First-principles data

We ran revM11 on MgZn3Hg2Te6 [C2] ((001) biaxial strain, ε_∥ = +1.6%, ε_⊥ = 0) and found that its theoretical VBM–CBM gap is 5.39 eV.

When LaY2O4 [Cmcm] (+1.5% biaxial strain in the (001) plane) is calculated with DFT-HSE06, the cell volume per atom is 14.9 Å^3/atom.

We ran rSCAN on L11 PtCu [R-3m] and found that its cell volume per atom is 13.7 Å^3/atom.

When FeGaI6 [Cm] (pressure: 1 GPa) is calculated with PBEsol0, the largest local magnetic moment (spin contribution) is 3.809 μ_B.

We ran BEEF-vdW on osmium tetrachloride [Cmmm] and found that its largest local magnetic moment (spin contribution) is 1.364 μ_B.

When Rh2AuGe [Fm-3m] is calculated with rSCAN, the ΔH_f is -0.12 eV atom⁻¹.

We ran DFT-HSE06 on ordered GaTa0.25Nb0.75O4 [C2] (-3.6% [001] uniaxial strain) and found that its cell volume per atom is 10.4 Å^3/atom.

When CrMnPt6 [P4/mmm] is calculated with DFT (LDA) (remark: doubtful: it includes the strain energy of another functional's geometry), the ΔH_f is -0.19 eV atom⁻¹.

We ran DFT-PBEsol on In3PAsSb [Pm] (+1% (001) biaxial strain) and found that its energy difference ΔE with respect to the unstrained lattice is 1.934 meV/atom and its average in-plane stress (tensile positive) is 1.057 GPa.

When HfTiNi2Si2 [Amm2] is calculated with SevenNet-l3i5 (machine-learned potential) (remark: doubtful: it relaxed to a cell whose proportions differ from the given one's by over 8%; without LO-TO splitting), the highest-frequency Γ mode without LO–TO splitting is 347 cm⁻¹.

We ran WC on SrMnHgGa2 [P4/mmm] and found that its density of states N(E) averaged over approximately E_F ± 0.2 eV is 0.402 states/eV per atom, its degree of spin polarisation around E_F is -11.02 % and its largest local magnetic moment (spin contribution) is 1.408 μ_B.

When RhCu7 [P-6m2] is calculated with DFT-r2SCAN, the cell volume per atom is 13.0 Å^3/atom.